Simulation summary

| Formula | Space group | Theory | Remark | Mean density of states in a window of roughly ±0.4 eV centred on EF [states/eV per atom] |
|---|---|---|---|---|
| trigonal Ge1 Pd1 Ti1 | P31m | HSEsol | doubtful: the average over energy may be far from the value at the Fermi level itself, and can even change the other way | 0.369 |